DFT results

formula & symmetry & lab value & theory & formation energy per atom [eV atom⁻¹] \\
\hline
rock-salt SrSe & Fm-3m & formation enthalpy -1.999 eV/atom (298 K) & DFT-PBE & -2.07 \\
δ-tantalum mononitride & Fm$\bar{3}$m & TaN (phase not stated): formation enthalpy -58.2 kcal/mol (298 K) & DFT-r2SCAN & -0.96 \\